When the reaction Ru(EtCp)(NC4H4) → C11H12NRu* + H* (by C-H scission; Ru(EtCp)(NC4H4) = (ethylcyclopentadienyl)(pyrrolyl)ruthenium) on amorphous MoO₃ slab with a surface OH density of 4.1 per nm², modeling the native oxide on molybdenum (in-plane cell area 1.46 nm², pressure of the gas 10 Pa) is calculated with transition-state theory on r2SCAN+rVV10 (remark: this method missed its lab check on sticking probabilities; an upper limit; from a constrained structure, not a true saddle; its electronic state is in doubt; one patch of a glass that a learned potential made; with estimated vibrations), the lg(A/s⁻¹) for the forward reaction of the adsorbed reactant, T = 250 °C is 12.6 and the log10[k(250 °C)/s⁻¹] for the adsorbed precursor state reacting is -14.8.
When the reaction Mo(PhEt)2 → Mo(PhEt)* + PhEt* (Mo(PhEt)2 = bis(ethylbenzene)molybdenum) at a full inhibitor layer of butanal (bound by butanal → C4H7O* + ½ H2; 5.9 per nm²), less one molecule per cell, on clean (110) surface of molybdenum (in-plane cell area 1.54 nm², pressure of the gas 10 Pa) is calculated with transition-state theory on r2SCAN+rVV10 (remark: not checked against measurements; a structure isn't fully relaxed; from a constrained structure, not a true saddle; the inhibitors move aside, over an unknown barrier; with estimated vibrations), the lg(A/s⁻¹) for the forward reaction of the adsorbed reactant, T = 250 °C is 13.7 and the log10[k(250 °C)/s⁻¹] for the adsorbed precursor state reacting is -63.4.
When the reaction [C2H3O2]* + Ru(EtCp)2 → EtCp* + [C2H3O2]Ru(EtCp) (Ru(EtCp)2 = bis(ethylcyclopentadienyl)ruthenium) at a full inhibitor layer of acetic acid (bound by AcOH + OH* → C2H3O2* + H2O; 3.4 per nm²), less one molecule per cell, on a-SiO₂ slab with 4.1 surface OH per nm² (in-plane cell area 1.45 nm², pressure of the gas 10 Pa) is calculated with transition-state theory on r2SCAN+rVV10 (remark: not checked against measurements; from a constrained structure, not a true saddle; one patch of a glass that a learned potential made; the slab has a lower form; with estimated vibrations), the lg(A/s⁻¹) for the forward reaction of the adsorbed reactant, T = 250 °C is 11.1 and the log10[k(250 °C)/s⁻¹] for the adsorbed precursor state reacting is -17.6.
When the reaction Ru(tmm)(CO)3 → Ru(tmm)(CO)2* + CO* (Ru(tmm)(CO)3 = tricarbonyl(trimethylenemethane)ruthenium) at a full inhibitor layer of acetylacetone (enol) (bound by Hacac → C5H7O2* + ½ H2; 2.7 per nm²), less one molecule per cell, on bare Co(0001) (1.47 nm² cell, gas at 10 Pa) is calculated with transition-state theory on r2SCAN+rVV10 (remark: not checked against measurements; a higher saddle may lie on the way; from a constrained structure, not a true saddle; with estimated vibrations), the lg(A/s⁻¹) for the forward reaction of the adsorbed reactant, T = 250 °C is 13.1 and the log10[k(250 °C)/s⁻¹] for the adsorbed precursor state reacting is 7.3.
When the reaction phenol → C6H5O* + H* (by C-H scission) on clean (111) surface of copper (in-plane cell area 0.88 nm², pressure of the gas 10 Pa) is calculated with transition-state theory on r2SCAN+rVV10 (remark: this method missed its lab check on sticking probabilities; with estimated vibrations), the lg(A/s⁻¹) for the forward reaction of the adsorbed reactant, T = 250 °C is 12.1 and the log10[k(250 °C)/s⁻¹] for the adsorbed precursor state reacting is -0.3.
When the reaction N-H* + PH3 → N-PH2* + H2 on amorphous Si2N2O with 1.7 NH2, 3.4 OH and 3.4 NH per nm² (1.18 nm² cell, gas at 10 Pa) is calculated with transition-state theory on r2SCAN+rVV10 (remark: this method missed its lab check on sticking probabilities; its edge-sharing tetrahedra may be unusually reactive; one patch of a glass that a learned potential made; the slab has a lower form), the lg(A/s⁻¹) for the forward reaction of the adsorbed reactant, T = 250 °C is 10.1 and the log10[k(250 °C)/s⁻¹] for the adsorbed precursor state reacting is -12.0.
When the reaction HfCp(NMe2)3 → Hf(C5H5)(NMe2)2* + NMe2* (HfCp(NMe2)3 = (cyclopentadienyl)tris(dimethylamido)hafnium) at a full inhibitor layer of butanal (bound by butanal → C4H7O* + ½ H2; 3.8 per nm²) on clean (0001) surface of ruthenium (in-plane cell area 1.57 nm², pressure of the gas 10 Pa) is calculated with transition-state theory on r2SCAN+rVV10 (remark: not checked against measurements; an unconfirmed saddle; with estimated vibrations), the lg(A/s⁻¹) for the forward reaction of the adsorbed reactant, T = 250 °C is 8.4 and the log10[k(250 °C)/s⁻¹] for the adsorbed precursor state reacting is -13.0.
We ran transition-state theory on r2SCAN+rVV10 on the reaction Hf(NMe2)4 → Hf(NMe2)3* + NMe2* (Hf(NMe2)4 = tetrakis(dimethylamido)hafnium) at a full inhibitor layer of methanesulfonic acid (bound by MeSO3H → CH3SO3* + ½ H2; 6.1 per nm²), less one molecule per cell, on clean (110) surface of tungsten (in-plane cell area 1.48 nm², pressure of the gas 10 Pa) (remark: not checked against measurements; a lower path may exist; from a constrained structure, not a true saddle; its electronic state is in doubt; the inhibitors move aside, over an unknown barrier; with estimated vibrations) and found that its lg(A/s⁻¹) for the forward reaction of the adsorbed reactant, T = 250 °C is 8.2 and its log10[k(250 °C)/s⁻¹] for the adsorbed precursor state reacting is -24.6.
When the reaction [C7H5O2]* + HfCl4 → Cl* + [C7H5O2]HfCl3 at a full inhibitor layer of benzoic acid (bound by PhCOOH + NH2* → C7H5O2* + NH3; 4.3 per nm²), less one molecule per cell, on amorphous Si3N4 with 4.3 NH2 and 4.3 NH per nm² (1.16 nm² cell, gas at 10 Pa) is calculated with transition-state theory on r2SCAN+rVV10 (remark: not checked against measurements; its edge-sharing tetrahedra may be unusually reactive; one patch of a glass that a learned potential made; the slab has a lower form; with estimated vibrations), the lg(A/s⁻¹) for the forward reaction of the adsorbed reactant, T = 250 °C is 10.8 and the log10[k(250 °C)/s⁻¹] for the adsorbed precursor state reacting is -6.9.
When the reaction O-H* + Ru(tmm)(CO)3 → O-Ru(CO)3(tmm·H)* (Ru(tmm)(CO)3 = tricarbonyl(trimethylenemethane)ruthenium) at a full inhibitor layer of (dimethylamino)trimethylsilane (bound by SiMe3(NMe2) + H* → SiC3H9* + C2H7N; 3.0 per nm²) on hydroxylated m-ZrO₂(1̄11) with 4.5 bridging OH/nm² (in-plane cell area 1.33 nm², pressure of the gas 10 Pa) is calculated with transition-state theory on r2SCAN+rVV10 (remark: not checked against measurements; from a constrained structure, not a true saddle; with estimated vibrations), the lg(A/s⁻¹) for the forward reaction of the adsorbed reactant, T = 250 °C is 13.2 and the log10[k(250 °C)/s⁻¹] for the adsorbed precursor state reacting is -27.0.
When the reaction [C6H4N3]* + Ru(tmm)(CO)3 → [C6H4N3]Ru(tmm)(CO)2* + CO (Ru(tmm)(CO)3 = tricarbonyl(trimethylenemethane)ruthenium) at a full inhibitor layer of benzotriazole (bound by benzotriazole → C6H4N3* + ½ H2; 5.0 per nm²) on pristine TiN(100) (in-plane cell area 1.78 nm², pressure of the gas 10 Pa) is calculated with transition-state theory on r2SCAN+rVV10 (remark: not checked against measurements; from a constrained structure, not a true saddle; other bonds change too; with estimated vibrations), the lg(A/s⁻¹) for the forward reaction of the adsorbed reactant, T = 250 °C is 11.3 and the log10[k(250 °C)/s⁻¹] for the adsorbed precursor state reacting is -46.9.
We ran transition-state theory on r2SCAN+rVV10 on the reaction O-H* + RuO4 → O-RuO3(OH)* on a-Al₂O₃ slab with 7.2 surface OH per nm² (in-plane cell area 1.11 nm², pressure of the gas 10 Pa) (remark: this method missed its lab check on sticking probabilities; includes a surface proton's move; one patch of a glass that a learned potential made; other bonds change too; the slab has a lower form; with estimated vibrations) and found that its lg(A/s⁻¹) for the forward reaction of the adsorbed reactant, T = 250 °C is 12.0 and its log10[k(250 °C)/s⁻¹] for the adsorbed precursor state reacting is 0.2.